DFT results

Q: What does optB88-vdW//r2SCAN+rVV10 give for the reaction O-[C4H12NSi]* + Hf(NMe2)4 → O-Hf(NMe2)3* + [C4H12NSi]NMe2 (Hf(NMe2)4 = tetrakis(dimethylamido)hafnium) at a full inhibitor layer of bis(dimethylamino)dimethylsilane (bound by SiMe2(NMe2)2 + H* → SiC4H12N* + C2H7N; 2.0 per nm²) on β-Si₃N₄(0001) with 6.0 OH/nm² and 6.0 NH/nm² (supercell area of 1.50 nm²) (remark: not checked against measurements; from a constrained structure, not a true saddle; the slab has a lower form)?
A: The transition-state energy (relative to the separated reactants) is 2.90 eV and the activation barrier (from the adsorbed state) is 3.70 eV.